Relaxed structures from a DFT study of Sc on Hf's site next to Si on Hf's site in HfO2 (P21/c)

They can include metastable forms, forms that only their symmetry keeps from distorting, and reference structures, such as a clean host or a free molecule. Many lattices were held, and may come from another functional. Learned potentials proposed many of the starting structures, and made any amorphous part.

A supercell with the defect (46 Hf, 96 O, 1 Sc and 1 Si atoms, net moment 1 μB), relaxed in HSE06:
144
Lattice="-4.2489 10.3633 -5.2169 4.2489 10.3633 5.2169 11.0918 -5.1816 -5.2374" pbc="T T T"
Sc 7.619 5.457 -8.958
O 6.142 6.532 -7.944
O 6.637 3.828 -7.726
O 6.67 9.025 -7.736
O 8.536 5.993 -7.14
O 8.469 0.874 -7.048
O 3.355 6.043 -7.026
O 8.495 11.238 -7.046
Hf 5.08 4.965 -6.757
Hf 5.105 10.144 -6.768
Hf 7.34 7.504 -6.359
Hf 7.3 2.384 -6.317
Hf 2.198 7.617 -6.298
O 3.953 8.62 -6.064
O 9.037 8.622 -6.056
O 9.007 -1.698 -6.031
O 3.906 3.461 -6.016
O 9.013 3.482 -6.036
O -1.104 8.516 -5.819
O 10.804 -3.896 -5.37
O 10.859 1.254 -5.399
O 10.878 6.418 -5.35
O 5.753 11.621 -5.353
O 5.735 1.259 -5.34
O 5.762 6.428 -5.349
O 0.477 6.563 -5.276
O 0.608 11.637 -5.339
O 10.919 11.621 -5.342
O 1.283 9.178 -5.201
O 6.213 3.92 -5.105
O 6.241 9.096 -5.126
O 8.084 6.848 -4.487
O 2.933 6.896 -4.452
O 8.05 1.718 -4.44
O -2.17 12.046 -4.445
O 2.939 12.082 -4.444
O 8.075 12.068 -4.44
Si -0.614 7.59 -4.32
Hf 4.668 7.993 -4.16
Hf 9.762 7.978 -4.16
Hf 9.766 -2.37 -4.146
Hf 4.646 2.81 -4.133
Hf 9.754 2.808 -4.145
Hf -0.485 13.145 -4.142
Hf 4.649 13.169 -4.148
Hf 9.784 13.185 -4.142
Hf 6.871 0.22 -3.703
Hf 11.995 0.213 -3.722
Hf 1.744 5.442 -3.699
Hf 6.87 5.396 -3.707
Hf 11.999 5.401 -3.694
Hf 11.967 10.546 -3.691
Hf 1.751 10.564 -3.742
Hf 6.882 10.575 -3.716
Hf 6.873 15.765 -3.684
O 8.599 -0.859 -3.43
O 3.457 4.321 -3.415
O 8.579 4.293 -3.405
O -0.917 9.023 -3.404
O 3.506 9.498 -3.432
O 8.587 9.463 -3.415
O 3.461 14.666 -3.401
O 8.585 14.671 -3.425
O 0.146 6.703 -2.893
O 10.439 1.334 -2.756
O 5.303 1.321 -2.719
O 5.298 6.516 -2.739
O 10.424 6.52 -2.737
O 0.189 11.702 -2.73
O 5.325 11.696 -2.745
O 10.416 11.686 -2.744
O 5.296 16.881 -2.697
O 5.79 -1.337 -2.543
O 0.653 3.888 -2.505
O 5.769 3.851 -2.499
O 10.896 3.851 -2.493
O 5.798 9.027 -2.507
O 10.903 9.031 -2.511
O 0.672 14.214 -2.493
O 5.772 14.208 -2.505
O 0.867 9.207 -2.318
O 2.501 0.818 -1.772
O 7.632 0.88 -1.828
O 2.441 6.049 -1.819
O 7.629 6.085 -1.845
O 12.732 6.058 -1.82
O 7.623 11.245 -1.829
O 2.548 11.283 -1.836
O 2.49 16.435 -1.823
Hf 4.195 15.34 -1.553
Hf 4.244 -0.265 -1.465
Hf -0.922 4.955 -1.526
Hf 4.201 4.96 -1.536
Hf 9.331 4.964 -1.532
Hf -0.855 10.139 -1.493
Hf 9.331 10.15 -1.534
Hf 4.223 10.161 -1.548
Hf -0.887 15.323 -1.531
Hf 1.331 2.355 -1.07
Hf 6.437 2.369 -1.092
Hf 11.569 2.376 -1.094
Hf 1.328 7.57 -1.081
Hf 6.436 7.559 -1.092
Hf 11.548 7.554 -1.088
Hf 1.341 12.729 -1.1
Hf 6.447 12.74 -1.099
Hf 1.322 17.94 -1.082
O 3.027 3.467 -0.814
O 8.143 3.484 -0.8
O 13.283 3.469 -0.81
O 3.05 8.653 -0.8
O 8.134 8.676 -0.777
O 3.034 13.849 -0.794
O 4.86 6.445 -0.129
O 9.98 6.438 -0.116
O 4.884 11.649 -0.128
O 0.236 3.925 0.113
O 5.334 3.929 0.102
O 10.466 3.924 0.11
O 5.353 9.119 0.118
O 10.458 9.107 0.092
O 0.228 14.279 0.121
O 5.343 14.366 0.088
O 0.265 19.457 0.109
O 0.223 9.096 0.155
O 2.069 6.909 0.792
O 7.184 6.875 0.776
O 12.285 6.911 0.791
O 2.085 12.082 0.799
O 7.19 12.069 0.802
O 2.141 17.214 0.817
Hf 3.789 7.997 1.078
Hf 8.894 7.983 1.078
Hf 3.798 13.182 1.071
Hf 5.988 5.394 1.512
Hf 6.026 10.574 1.543
O 2.614 4.312 1.804
O 2.623 9.496 1.82
O 2.597 14.664 1.813
O 7.687 9.414 1.897
O 4.436 6.522 2.489
O 4.468 11.707 2.489
O 4.934 9.025 2.735
Hf 3.364 10.153 3.706
